Computed values

formula & system & functional & remark & average relative displacement of anions and cations on polarization reversal [Å] & mean effective charge of an anion over its switching displacement [e] \\
\hline
polar orthorhombic (Pca21) HfO2 with Ce on 6.25% of the cation sites & (111) film at +2% biaxial strain, one quasi-random Hf30Ce2O64 cell, uniform polarization reversal with oxygen crossing the cation planes, through Pbcm & r²SCAN+rVV10 & - & 0.762 & -2.05 \\
Hf$_{0.5}$Zr$_{0.5}$O$_{2}$ (polar orthorhombic, No. 29) doped with In and Ta on 3.12% and 3.12% of the cation sites respectively & zero stress, one Hf$_{15}$Zr$_{15}$InTaO$_{64}$ SQS supercell, coherent switching path through the t-phase & r²SCAN+rVV10 & - & 0.572 & -1.96 \\
O-deficient orthorhombic Pca2_1 Hf$_{0.75}$Zr$_{0.25}$O$_{2}$ with uncompensated vacancies on 1.56% of the O sites & zero stress, one Hf$_{24}$Zr$_{8}$O$_{63}$ SQS supercell, coherent switching path through the t-phase & r²SCAN+rVV10 & - & 0.589 & -1.95 \\
HfO$_{2}$ (polar orthorhombic, No. 29) doped with Lu and Ta on 12.5% and 12.5% of the cation sites respectively & zero stress, one Hf$_{24}$Lu$_{4}$Ta$_{4}$O$_{64}$ SQS supercell, coherent switching path through the t-phase & r²SCAN+rVV10 & - & 0.573 & -1.96 \\
La-doped wurtzite Al$_{0.67}$Sc$_{0.33}$N with La on 4.17% of cation sites & 0 GPa, one Al$_{30}$Sc$_{16}$La$_{2}$N$_{48}$ quasirandom supercell, spatially uniform +P to −P switching through P6_3/mmc & r²SCAN+rVV10 & - & 1.059 & -3.01 \\
polar o-HfO$_{2}$ with 6.25% of the cations replaced by Y and 1.56% of the O sites left vacant as compensation & stress-free, single Hf$_{30}$Y$_{2}$O$_{63}$ special quasirandom structure, collective polarization reversal through the Pbcm intermediate with oxygen crossing the cation planes & r²SCAN+rVV10 & - & 0.706 & -2.03 \\
polar orthorhombic (Pca21) HfO2 with Ti on 12.5% of the cation sites & stress-free, one quasi-random Hf28Ti4O64 cell, uniform polarization reversal with the polar and spacer layers swapping roles & r²SCAN+rVV10 & - & 0.561 & -1.96 \\
polar o-phase of HfO$_{2}$ (Pca2_1) with Sn substituting 6.25% of the cations and 1.56% of the O sites left vacant without charge compensation & stress-free cell, one SQS of composition Hf$_{30}$Sn$_{2}$O$_{63}$, uniform +P to -P reversal, polar ↔ spacer layers & r²SCAN+rVV10 & - & 0.548 & -1.95 \\
La-doped wurtzite GaN with La on 16.7% of cation sites & (0001)-oriented film at -1% epitaxial strain, biaxial, one Ga$_{40}$La$_{8}$N$_{48}$ special quasirandom structure, uniform switching through the hexagonal layered (h-BN-type) phase & r²SCAN+rVV10 & - & 1.323 & -2.94 \\
wurtzite-structure AlN containing 4.17 at.% calcium and 2.08 at.% tantalum relative to total cations & 0 GPa, one Al$_{45}$Ca$_{2}$TaN$_{48}$ quasirandom supercell, spatially uniform +P to −P switching through P6_3/mmc & r²SCAN+rVV10 & - & 1.172 & -2.98 \\
polar o-Hf$_{0.5}$Zr$_{0.5}$O$_{2}$ with 6.25% of the cations replaced by Si & stress-free, single Hf$_{15}$Zr$_{15}$Si$_{2}$O$_{64}$ special quasirandom structure, collective polarization reversal through the Pbcm intermediate with oxygen crossing the cation planes & r²SCAN+rVV10 & - & 0.833 & -2.04 \\
wurtzite-structure GaN containing 8.33 at.% zinc and 4.17 at.% tantalum relative to total cations & 0 GPa, one Ga$_{42}$Zn$_{4}$Ta$_{2}$N$_{48}$ quasirandom supercell, spatially uniform +P to −P switching through P6_3/mmc & r²SCAN+rVV10 & - & 1.278 & -2.96 \\
polar orthorhombic (Pca21) Hf$_{0.5}$Zr$_{0.5}$O$_{2}$ & (111)-oriented film at +3% epitaxial strain, biaxial, one Hf$_{16}$Zr$_{16}$O$_{64}$ special quasirandom structure, uniform switching through the t-phase & r²SCAN+rVV10 & the tetragonal structure is no minimum here, so the path may pass by others & 0.487 & -1.93 \\
polar o-Hf$_{0.5}$Zr$_{0.5}$O$_{2}$ with 6.25% of the cations replaced by Al and 1.56% of the O sites left vacant as compensation & (001)-oriented film at -3% epitaxial strain, biaxial, one Hf$_{15}$Zr$_{15}$Al$_{2}$O$_{63}$ special quasirandom structure, uniform switching through the Pbcm phase, oxygen ions passing through the cation planes & r²SCAN+rVV10 & - & 0.732 & -1.94 \\
polar orthorhombic (Pca21) HfO2 with Ca on 3.12% of the cation sites and compensating vacancies on 1.56% of the O sites & (001) film at -3% biaxial strain, one quasi-random Hf31CaO63 cell, uniform polarization reversal with oxygen crossing the cation planes, through Pbcm & r²SCAN+rVV10 & - & 0.680 & -1.94 \\
polar o-Hf$_{0.5}$Zr$_{0.5}$O$_{2}$ with 6.25% of the cations replaced by Dy and 1.56% of the O sites left vacant as compensation & zero stress, one Hf$_{15}$Zr$_{15}$Dy$_{2}$O$_{63}$ SQS supercell, coherent switching path through the t-phase & r²SCAN+rVV10 & - & 0.535 & -1.96 \\